First-principles data

Formula	Space group	Case	Functional	Remark	Result
cubic Li2AuIn	#216	-	RPBE + Boltzmann transport	the same calculation in r2SCAN missed its lab check; the phonons aren't converged	carrier mean free path of the electrons at 295 K, as the ρλ product over the electron-phonon resistivity 8.44 nm; current-weighted electron MFP at 295 K 8.74 nm
orthorhombic TiNi2Cu	#59	cell chosen so that a < b	RPBE + Boltzmann transport	the same calculation in r2SCAN missed its lab check	EMFP at 295 K, ∥ a (ρλ product / phonon-limited resistivity) 8.01 nm; λb at 295 K, electron mean free path from (ρλ)_b/ρph,b 7.69 nm; electron mean free path λ along c at 295 K, from the ρλ product and the phonon-limited resistivity 7.27 nm; electron mean free path along [100], weighted by contribution to the current, at 295 K 8.79 nm; λe along b (current-weighted, T = 295 K) 8.83 nm; current-weighted electron mean free path along the c axis at 295 K 8.32 nm
tetragonal Pt2CuIn	#123	-	RPBE + Boltzmann transport	the same calculation in r2SCAN missed its lab check	EMFP at 295 K, ∥ a (ρλ product / phonon-limited resistivity) 17.4 nm; electron mean free path λ along c at 295 K, from the ρλ product and the phonon-limited resistivity 18.9 nm; electron mean free path along [100], weighted by contribution to the current, at 295 K 18.5 nm; current-weighted electron mean free path along the c axis at 295 K 20.1 nm
orthorhombic MgAlSi	#62	-	r2SCAN + Boltzmann transport	this method missed its lab check	EMFP at 295 K, ∥ a (ρλ product / phonon-limited resistivity) 10.8 nm; λb at 295 K, electron mean free path from (ρλ)_b/ρph,b 12.4 nm; electron mean free path λ along c at 295 K, from the ρλ product and the phonon-limited resistivity 12.2 nm; electron mean free path along [100], weighted by contribution to the current, at 295 K 11.9 nm; λe along b (current-weighted, T = 295 K) 13.2 nm; current-weighted electron mean free path along the c axis at 295 K 13.4 nm
LaPd2Si2	I4/mmm	-	r2SCAN + SOC + Boltzmann transport	the same calculation in r2SCAN missed its lab check	EMFP at 295 K, ∥ a (ρλ product / phonon-limited resistivity) 6.05 nm; electron mean free path λ along c at 295 K, from the ρλ product and the phonon-limited resistivity 8.05 nm; electron mean free path along [100], weighted by contribution to the current, at 295 K 7.15 nm; current-weighted electron mean free path along the c axis at 295 K 8.77 nm
hexagonal CaPt5	#191	-	RPBE + Boltzmann transport	the same calculation in r2SCAN missed its lab check	EMFP at 295 K, ∥ a (ρλ product / phonon-limited resistivity) 6.55 nm; electron mean free path λ along c at 295 K, from the ρλ product and the phonon-limited resistivity 5.88 nm; electron mean free path along [100], weighted by contribution to the current, at 295 K 7.30 nm; current-weighted electron mean free path along the c axis at 295 K 6.56 nm
orthorhombic Au3In	#59	cell chosen so that a < b	r2SCAN + Boltzmann transport	this method missed its lab check	EMFP at 295 K, ∥ a (ρλ product / phonon-limited resistivity) 9.07 nm; λb at 295 K, electron mean free path from (ρλ)_b/ρph,b 7.76 nm; electron mean free path λ along c at 295 K, from the ρλ product and the phonon-limited resistivity 8.58 nm; electron mean free path along [100], weighted by contribution to the current, at 295 K 9.55 nm; λe along b (current-weighted, T = 295 K) 8.31 nm; current-weighted electron mean free path along the c axis at 295 K 9.02 nm
AlB2-type VB2	P6/mmm	-	PBEsol + Boltzmann transport	the same calculation in r2SCAN missed its lab check	EMFP at 295 K, ∥ a (ρλ product / phonon-limited resistivity) 9.48 nm; electron mean free path λ along c at 295 K, from the ρλ product and the phonon-limited resistivity 10.4 nm; electron mean free path along [100], weighted by contribution to the current, at 295 K 10.1 nm; current-weighted electron mean free path along the c axis at 295 K 11.0 nm
CsCl-type RuGa	-	-	RPBE + Boltzmann transport	the same calculation in r2SCAN missed its lab check	carrier mean free path of the electrons at 295 K, as the ρλ product over the electron-phonon resistivity 4.48 nm; current-weighted electron MFP at 295 K 4.99 nm
cubic wolfram	#229	-	RPBE + Boltzmann transport	-	carrier mean free path of the electrons at 295 K, as the ρλ product over the electron-phonon resistivity 15.7 nm; current-weighted electron MFP at 295 K 17.6 nm
Zr2Si	I4/mcm	-	r2SCAN + Boltzmann transport	this method missed its lab check	EMFP at 295 K, ∥ a (ρλ product / phonon-limited resistivity) 9.25 nm; electron mean free path λ along c at 295 K, from the ρλ product and the phonon-limited resistivity 9.83 nm; electron mean free path along [100], weighted by contribution to the current, at 295 K 9.87 nm; current-weighted electron mean free path along the c axis at 295 K 10.9 nm
orthorhombic lutetium monosilicide	#63	-	PBEsol + Boltzmann transport	the same calculation in r2SCAN missed its lab check	EMFP at 295 K, ∥ a (ρλ product / phonon-limited resistivity) 9.05 nm; λb at 295 K, electron mean free path from (ρλ)_b/ρph,b 9.99 nm; electron mean free path λ along c at 295 K, from the ρλ product and the phonon-limited resistivity 7.98 nm; electron mean free path along [100], weighted by contribution to the current, at 295 K 9.12 nm; λe along b (current-weighted, T = 295 K) 10.3 nm; current-weighted electron mean free path along the c axis at 295 K 8.68 nm
fluorite-type PtGa2	Fm-3m	-	r2SCAN + SOC + Boltzmann transport	the same calculation in r2SCAN missed its lab check; the phonons aren't converged	carrier mean free path of the electrons at 295 K, as the ρλ product over the electron-phonon resistivity 7.28 nm; current-weighted electron MFP at 295 K 7.66 nm
tetragonal tin monophosphide	-	-	RPBE + Boltzmann transport	the same calculation in r2SCAN missed its lab check	EMFP at 295 K, ∥ a (ρλ product / phonon-limited resistivity) 12.1 nm; electron mean free path λ along c at 295 K, from the ρλ product and the phonon-limited resistivity 12.0 nm; electron mean free path along [100], weighted by contribution to the current, at 295 K 12.5 nm; current-weighted electron mean free path along the c axis at 295 K 11.4 nm
L12 TiRh3	-	-	PBEsol + Boltzmann transport	the same calculation in r2SCAN missed its lab check	carrier mean free path of the electrons at 295 K, as the ρλ product over the electron-phonon resistivity 6.13 nm; current-weighted electron MFP at 295 K 7.40 nm
ThCr2Si2-type ScCo2Si2	-	-	PBEsol + Boltzmann transport	the same calculation in r2SCAN missed its lab check	EMFP at 295 K, ∥ a (ρλ product / phonon-limited resistivity) 7.54 nm; electron mean free path λ along c at 295 K, from the ρλ product and the phonon-limited resistivity 9.62 nm; electron mean free path along [100], weighted by contribution to the current, at 295 K 8.85 nm; current-weighted electron mean free path along the c axis at 295 K 9.94 nm
ScNi	Pm-3m	-	r2SCAN + Boltzmann transport	this method missed its lab check	carrier mean free path of the electrons at 295 K, as the ρλ product over the electron-phonon resistivity 8.67 nm; current-weighted electron MFP at 295 K 8.95 nm
cubic Cu2HfIn	#225	-	r2SCAN + Boltzmann transport	this method missed its lab check	carrier mean free path of the electrons at 295 K, as the ρλ product over the electron-phonon resistivity 9.81 nm; current-weighted electron MFP at 295 K 10.0 nm
hexagonal LaCu2	#191	-	RPBE + Boltzmann transport	the same calculation in r2SCAN missed its lab check	EMFP at 295 K, ∥ a (ρλ product / phonon-limited resistivity) 6.33 nm; electron mean free path λ along c at 295 K, from the ρλ product and the phonon-limited resistivity 5.96 nm; electron mean free path along [100], weighted by contribution to the current, at 295 K 6.63 nm; current-weighted electron mean free path along the c axis at 295 K 6.69 nm
bcc metallic lithium	-	-	PBEsol + Boltzmann transport	-	carrier mean free path of the electrons at 295 K, as the ρλ product over the electron-phonon resistivity 8.55 nm; current-weighted electron MFP at 295 K 11.4 nm
hcp elemental magnesium	-	-	RPBE + Boltzmann transport	-	EMFP at 295 K, ∥ a (ρλ product / phonon-limited resistivity) 23.3 nm; electron mean free path λ along c at 295 K, from the ρλ product and the phonon-limited resistivity 25.1 nm; electron mean free path along [100], weighted by contribution to the current, at 295 K 24.7 nm; current-weighted electron mean free path along the c axis at 295 K 26.1 nm
LiPdIn2	Fm-3m	-	RPBE + Boltzmann transport	the same calculation in r2SCAN missed its lab check	carrier mean free path of the electrons at 295 K, as the ρλ product over the electron-phonon resistivity 11.2 nm; current-weighted electron MFP at 295 K 11.9 nm
Al2CuMg	Cmcm	-	PBEsol + Boltzmann transport	the same calculation in r2SCAN missed its lab check	EMFP at 295 K, ∥ a (ρλ product / phonon-limited resistivity) 21.3 nm; λb at 295 K, electron mean free path from (ρλ)_b/ρph,b 19.5 nm; electron mean free path λ along c at 295 K, from the ρλ product and the phonon-limited resistivity 22.0 nm; electron mean free path along [100], weighted by contribution to the current, at 295 K 23.6 nm; λe along b (current-weighted, T = 295 K) 21.5 nm; current-weighted electron mean free path along the c axis at 295 K 24.1 nm
CsCl-type PdAl	-	-	PBEsol + Boltzmann transport	the same calculation in r2SCAN missed its lab check	carrier mean free path of the electrons at 295 K, as the ρλ product over the electron-phonon resistivity 10.4 nm; current-weighted electron MFP at 295 K 14.1 nm
theta-CuGa2	-	-	RPBE + Boltzmann transport	the same calculation in r2SCAN missed its lab check	EMFP at 295 K, ∥ a (ρλ product / phonon-limited resistivity) 10.7 nm; electron mean free path λ along c at 295 K, from the ρλ product and the phonon-limited resistivity 10.9 nm; electron mean free path along [100], weighted by contribution to the current, at 295 K 11.2 nm; current-weighted electron mean free path along the c axis at 295 K 11.1 nm
CaF2-type platinum dialuminide	-	-	r2SCAN + SOC + Boltzmann transport	the same calculation in r2SCAN missed its lab check	carrier mean free path of the electrons at 295 K, as the ρλ product over the electron-phonon resistivity 11.3 nm; current-weighted electron MFP at 295 K 12.3 nm
NbAu2	P6/mmm	-	PBEsol + Boltzmann transport	the same calculation in r2SCAN missed its lab check; the phonons aren't converged; the lattice has imaginary phonons at 295 K in one or more functionals	EMFP at 295 K, ∥ a (ρλ product / phonon-limited resistivity) 11.7 nm; electron mean free path λ along c at 295 K, from the ρλ product and the phonon-limited resistivity 9.51 nm; electron mean free path along [100], weighted by contribution to the current, at 295 K 12.4 nm; current-weighted electron mean free path along the c axis at 295 K 10.4 nm
tetragonal ScCu2	#139	-	RPBE + Boltzmann transport	the same calculation in r2SCAN missed its lab check	EMFP at 295 K, ∥ a (ρλ product / phonon-limited resistivity) 11.5 nm; electron mean free path λ along c at 295 K, from the ρλ product and the phonon-limited resistivity 11.9 nm; electron mean free path along [100], weighted by contribution to the current, at 295 K 12.5 nm; current-weighted electron mean free path along the c axis at 295 K 12.9 nm
SrCu2Ga	R-3m	-	RPBE + Boltzmann transport	the same calculation in r2SCAN missed its lab check	EMFP at 295 K, ∥ a (ρλ product / phonon-limited resistivity) 7.75 nm; electron mean free path λ along c at 295 K, from the ρλ product and the phonon-limited resistivity 4.44 nm; electron mean free path along [100], weighted by contribution to the current, at 295 K 8.30 nm; current-weighted electron mean free path along the c axis at 295 K 6.01 nm
cubic MgCuSn	#216	-	PBEsol + Boltzmann transport	the same calculation in r2SCAN missed its lab check	carrier mean free path of the electrons at 295 K, as the ρλ product over the electron-phonon resistivity 19.5 nm; current-weighted electron MFP at 295 K 20.4 nm
orthorhombic Ca2MgPd2	#71	-	r2SCAN + SOC + Boltzmann transport	the same calculation in r2SCAN missed its lab check	EMFP at 295 K, ∥ a (ρλ product / phonon-limited resistivity) 20.8 nm; λb at 295 K, electron mean free path from (ρλ)_b/ρph,b 18.8 nm; electron mean free path λ along c at 295 K, from the ρλ product and the phonon-limited resistivity 19.6 nm; electron mean free path along [100], weighted by contribution to the current, at 295 K 21.5 nm; λe along b (current-weighted, T = 295 K) 19.9 nm; current-weighted electron mean free path along the c axis at 295 K 21.4 nm
orthorhombic Rh2Si	#62	-	RPBE + Boltzmann transport	the same calculation in r2SCAN missed its lab check; the mean free path is too short for Boltzmann transport to be reliable	EMFP at 295 K, ∥ a (ρλ product / phonon-limited resistivity) 2.37 nm; λb at 295 K, electron mean free path from (ρλ)_b/ρph,b 2.31 nm; electron mean free path λ along c at 295 K, from the ρλ product and the phonon-limited resistivity 2.49 nm; electron mean free path along [100], weighted by contribution to the current, at 295 K 2.88 nm; λe along b (current-weighted, T = 295 K) 2.89 nm; current-weighted electron mean free path along the c axis at 295 K 2.95 nm